DFT results

NiPtSi4 [P21212] was studied in TM, where its calculated band gap E_g equals 0.00 eV. FeCo3 [Pmmn] was studied in GGA-PBEsol, where its maximum distance from Co to its first-shell neighbors equals 2.484 Å. Within r²SCAN, m-zirconia (+1.5% shear, axes [010] and [100]) (remark: doubtful) is found to have an orientationally averaged effective hole mass (harmonic average) of 2.592 m₀. ordered ZrVS0.5Se3.5 [P3m1] was studied in rev-vdW-DF2, where its mean density of states in a window of roughly ±0.4 eV centred on E_F equals 0.490 states/eV per atom, its spin polarization ratio near the Fermi energy equals -12.96 % and its highest spin moment of any atom equals 0.975 μ_B. Sr3MoO6 [C2/m] (at p = 20 GPa) was studied in GW (G0W0@r²SCAN), where its strong-absorption onset (α = 10 μm⁻¹) equals 4.609 eV, its reflectivity at 589 nm equals 13.24 %, its refractive index at 589 nm equals 2.144, its absorption index k at 589 nm equals 0.000, its refractive index at 193 nm equals 1.626 and its absorption index k at 193 nm equals 1.288. MnCoF6 [R-3] was studied in GGA-PBEsol (remark: not the ground state), where its total magnetic moment per atom equals 0.75 μ_B/atom. Hf3SnC2 [P63/mmc] was studied in r²SCAN, where its mean atomic volume equals 15.7 Å³ per atom. Within HSEsol, SrPdSn2 [Cmcm] is found to have a bulk modulus K of 67 GPa.